DFT results

Q: What does RPBE ΔSCF on r²SCAN+rVV10 geometries give for a surface Cu atom (bonded to 8 Cu, and to Cl of the adsorbate; 0.1 Å above the adsorbate-free surface's top heavy atom; one of 6 alike) beside reacted SiCl4 (split into Cl3Si (on Cu) and Cl (on Cu)) on clean (100) surface of copper (coverage 0.99 per nm²) (remark: its lab check passed, but had no case like this; other products may be lower)?
A: The core-level Cu 2p3/2 binding energy (from the Fermi level, calibrated to one measured line) is 932.49 eV and the core-level Cu 2p3/2 binding-energy shift (relative to the substrate's own line) is -0.32 eV.